Compound & Space group & Functional & Result & lab value \\
\hline
MnFeNi$_6$ & Fm$\bar{3}$m, cubic & r2SCAN & density 8.75 g/cm³; energy above competing phases -1 meV/atom; cohesive energy 4.65 eV/atom; states at Fermi level 0.44 per eV per atom & - \\
pyrochlore Ca$_2$Ru$_2$O$_7$ & - & r2SCAN & density 4.94 g/cm³; energy above competing phases 9 meV/atom; cohesive energy 5.31 eV/atom & - \\
K$_5$V$_{10}$O$_{27}$F & Pm, monoclinic & r2SCAN & density 2.89 g/cm³; cohesive energy 5.54 eV/atom & - \\
CuPt$_2$O$_3$ & Cccm, orthorhombic & r2SCAN+rVV10 & density 11.55 g/cm³; energy above competing phases 26 meV/atom; cohesive energy 4.73 eV/atom & - \\
β-SnS & Cmcm, orthorhombic & r2SCAN+rVV10 & density 5.25 g/cm³; energy above competing phases 23 meV/atom; cohesive energy 3.77 eV/atom & SnS (Pnma): cohesive energy 682 kJ/mol (heats of formation); SnS (herzenbergite, Pnma): density 5.2 g/cm³ (from X-ray cell) \\
CsScSe$_2$ & R$\bar{3}$m, rhombohedral & r2SCAN+rVV10 & density 4.85 g/cm³; energy above competing phases -28 meV/atom; cohesive energy 4.46 eV/atom & - \\
CsAgSiTe$_3$ & C2/m, monoclinic & r2SCAN+rVV10 & density 4.90 g/cm³; energy above competing phases 50 meV/atom; cohesive energy 3.15 eV/atom & - \\
MgSn3Se4S2Cl2 & P-3m1 & r2SCAN+rVV10 & density 4.65 g/cm³; energy above competing phases 14 meV/atom; cohesive energy 3.55 eV/atom & - \\
Li3CdZn2In3As3P3 & Pmm2 & r2SCAN & density 4.83 g/cm³; energy above competing phases 68 meV/atom; cohesive energy 2.78 eV/atom & - \\
Zr$_4$N$_3$H & Pm$\bar{3}$m, cubic & r2SCAN & density 7.03 g/cm³; energy above competing phases 96 meV/atom; cohesive energy 6.46 eV/atom; states at Fermi level 0.41 per eV per atom & - \\
NiTi(BO3)2 & R-3 & r2SCAN+U & density 4.15 g/cm³; energy above competing phases -8 meV/atom & - \\
TiV$_2$O$_7$ & P$\bar{1}$, triclinic & r2SCAN+U & density 2.41 g/cm³; energy above competing phases 22 meV/atom & - \\
Co$_3$AlO$_6$ & R3, rhombohedral & r2SCAN & density 5.67 g/cm³; cohesive energy 5.19 eV/atom & - \\
PdBi$_2$ & I4/mcm, tetragonal & r2SCAN & density 11.84 g/cm³; energy above competing phases 84 meV/atom; cohesive energy 3.02 eV/atom; states at Fermi level 0.45 per eV per atom & PdBi2 (froodite, C2/m): density 11.5 g/cm³ (synthetic, measured) \\
HfSnO$_4$ & Pmmm, orthorhombic & r2SCAN & density 8.10 g/cm³; energy above competing phases 25 meV/atom; cohesive energy 6.31 eV/atom & - \\
Cd2GeSiP4 & I-4 & r2SCAN & density 4.27 g/cm³; energy above competing phases 0 meV/atom; cohesive energy 3.26 eV/atom & - \\